First-principles data

| Compound | Symmetry | Case | Functional | Remark | Result | experimental value |
|---|---|---|---|---|---|---|
| Hf<sub>0.5</sub>Zr<sub>0.5</sub>O<sub>2</sub>:Y (6.25 cat%) in the monoclinic P21/c phase with compensating V_O on 1.56% of sites | - | epitaxially strained to the (001) plane of the polar phase at -1% biaxial strain, in its own lowest-energy orientation, single Hf<sub>15</sub>Zr<sub>15</sub>Y<sub>2</sub>O<sub>63</sub> SQS | r2SCAN+rVV10 | - | Bader charge of Y (average) 2.24 e; Bader charge of Hf (average) 2.71 e; Bader charge of Zr (average) 2.67 e; Bader charge of O (average) -1.35 e | - |
| dipalladium silicide | P-62m | (20-21)-oriented surface, outer planes as cut: Pd/Pd/Si/Pd at depths of 0.0/0.6/0.7/1.0 Å | r2SCAN+rVV10//rev-vdW-DF2 | not checked against measurements | work function φ 4.79 eV | Pd2Si (P-62m): work function = 5.1 eV |
| tetragonal (P42/nmc) ZrO2 with Lu on 6.25% of the cation sites and Nb on 6.25% of the cation sites | - | stress-free, one quasi-random Zr28Lu2Nb2O64 cell | r2SCAN+rVV10 | not checked against measurements | isotropic aggregate bulk modulus, (K<sub>V</sub> + K<sub>R</sub>)/2 189 GPa; Hill-averaged shear modulus 69 GPa | - |
| unsupported (111) nanosheet comprising 2 cationic layers of m-ZrO<sub>2</sub> (P21/c) | - | clean slab | r2SCAN+rVV10 | not checked against measurements; the k-mesh can miss a band edge | energy from the valence band maximum to the vacuum level (average of both surfaces) 7.09 eV; mean electron affinity of the two faces 2.70 eV; calculated energy gap (counting any surface states) 4.39 eV | - |
| α-quartz silicon(IV) oxide | P3<sub>2</sub>21 | defect pair of a Sn-on-Si substitution and an O monovacancy, charge +1, spin 1/2, about C1 symmetry, nucleus: Si with 4 O at 1.58 to 1.81 Å, part of the defect, 4.13 Å from the atom with the most spin | r2SCAN on HSE06 geometries | this charge is never the stable one; the isotropic part lacks core polarization | isotropic HFCC of ²⁹Si 0.44 MHz; b(²⁹Si) (A∥ = a + 2b) -0.33 MHz | - |
| bare (0001)-oriented Ru | - | band of the C-H stretch of CH3 bonded to N (the 2nd highest in wavenumber of 5 such; 4 modes per cell) at the reacting site after the step Hf(NMe2)4 → Hf(NMe2)3* + NMe2*, simulation cell of 1.0 nm² | GGA-PBEsol | not checked against measurements; the product may have lower forms | IR intensity per cell with the field normal to the surface 37 km/mol | - |
| dissociation of adsorbed Zn(C<sub>2</sub>H<sub>5</sub>) into adsorbed Zn and C<sub>2</sub>H<sub>5</sub> on the Mo(110) surface | - | - | harmonic transition-state theory on r2SCAN+rVV10//rev-vdW-DF2 | the same calculation in rev-vdW-DF2 missed its lab check on barriers | log10 k<sub>f</sub>(200 °C) in s⁻¹ 10.8; log10 k<sub>f</sub>(300 °C) in s⁻¹ 11.0; log10 k<sub>f</sub>(400 °C) in s⁻¹ 11.1; log10 of the reverse reaction rate per site in s⁻¹ at unit coverages and 300 °C 4.9 | - |
| Gd-doped, O-deficient tetragonal ZrO<sub>2</sub> (P42/nmc) with Gd on 6.25% of cation sites and compensating vacancies on 1.56% of O sites | - | zero stress, one Zr<sub>30</sub>Gd<sub>2</sub>O<sub>63</sub> special quasirandom structure (SQS) | HSE06 on r2SCAN+rVV10 geometries | not checked against measurements; 4f levels left out | top of the occupied states relative to that of the polar Pca2_1 phase, anion-aligned -0.14 eV; CBM relative to the polar Pca21 phase's CBM, anion-aligned 0.46 eV | - |